crystal & space group & case & method & remark & result \\
\hline
NiPtFeMn & P4mm & -2.4% equibiaxial strain in (110), other strain components zero & MACE-MPA-0 (machine-learned potential) & - & energy difference ΔE with respect to the unstrained lattice 21.84 meV atom⁻¹; avg. in-plane stress (+ = tension) -11.48 GPa \\
ZrSi2O6 & C222 & +1% uniaxial strain along [100] & rigid-ion Morse (force field) & - & energy difference ΔE with respect to the unstrained lattice 0.507 meV atom⁻¹; applied uniaxial stress (σ > 0 for tension) 0.925 GPa \\
KSbS2 & C2/c & +2.25% shear strain between [001] and [010] & MACE-MPA-0 (machine-learned potential) & - & energy difference ΔE with respect to the unstrained lattice 0.203 meV atom⁻¹; τ$_{shear}$ 0.096 GPa \\
Ga$_4$Ni$_9$Mn$_3$ & P4/mmm & +1.6% equibiaxial strain in (001), other strain components zero & PET-OMat-S (machine-learned potential) & - & energy difference ΔE with respect to the unstrained lattice 5.859 meV atom⁻¹; avg. in-plane stress (+ = tension) 4.734 GPa \\
BaSrTi2O6 & Fm-3m & +3% biaxial strain in the (111) plane, other dimensions held & DFT (PBE) & - & energy difference ΔE with respect to the unstrained lattice 26.03 meV atom⁻¹; avg. in-plane stress (+ = tension) 10.56 GPa \\
AuCdP$_3$ & C2/m & -3% isotropic strain within the (010) plane & r2SCAN meta-GGA & doubtful: it includes the strain energy of another functional's geometry & energy difference ΔE with respect to the unstrained lattice 28.26 meV atom⁻¹ \\
SiO2 & Pna21 & +1.6% uniaxial strain along [001] & DFT (PBEsol) & - & energy difference ΔE with respect to the unstrained lattice 0.680 meV atom⁻¹; applied uniaxial stress (σ > 0 for tension) 0.949 GPa \\
hcp aluminium & - & sheared by +3% between the [1-100] and [11-20] axes & PET-OMAD-S (machine-learned potential) & - & energy difference ΔE with respect to the unstrained lattice 1.309 meV atom⁻¹; τ$_{shear}$ 0.841 GPa \\
SrPbRu2O6 & I-42m & -0.5% biaxial strain in the (110) plane & MACE-MPA-0 (machine-learned potential) & - & energy difference ΔE with respect to the unstrained lattice 0.446 meV atom⁻¹; avg. in-plane stress (+ = tension) -1.131 GPa \\
CdHgBr2I2 & P-4m2 & -1.5% biaxial strain in the (001) plane & PBE+D3(BJ) & - & energy difference ΔE with respect to the unstrained lattice 1.086 meV atom⁻¹; avg. in-plane stress (+ = tension) -0.299 GPa \\
w-aluminium nitride & - & -1.5% isotropic strain within the (0001) plane & DFT (PBE) & - & energy difference ΔE with respect to the unstrained lattice 7.082 meV atom⁻¹; avg. in-plane stress (+ = tension) -7.170 GPa \\
SnSiS$_2$Se$_2$ & - & 2D sheet, isotropic in-plane strain of +2.4% & DFT (PBEsol) & - & energy difference ΔE with respect to the unstrained lattice 12.74 meV atom⁻¹; average in-plane stress (tensile positive) 2.290 N/m \\
10H-SiC & P3m1 & -1% uniaxial strain along [1-100] & Tersoff (force field) & - & energy difference ΔE with respect to the unstrained lattice 1.441 meV atom⁻¹; applied uniaxial stress (σ > 0 for tension) -4.704 GPa \\
L11 CuPt & - & -1% isotropic strain within the (0001) plane & BLYP & doubtful & energy difference ΔE with respect to the unstrained lattice 2.631 meV atom⁻¹ \\
1T-RhTe2 & P-3m1 & +2.4% biaxial strain in the (0001) plane, other dimensions held & PET-MAD-S 1.6 (machine-learned potential) & - & energy difference ΔE with respect to the unstrained lattice 7.920 meV atom⁻¹; avg. in-plane stress (+ = tension) 1.951 GPa \\
CdMg$_3$F$_8$ & Cmmm & uniaxial strain ε = +1.5% along [100] & PET-OMAD-S (machine-learned potential) & - & energy difference ΔE with respect to the unstrained lattice 1.271 meV atom⁻¹; applied uniaxial stress (σ > 0 for tension) 2.232 GPa \\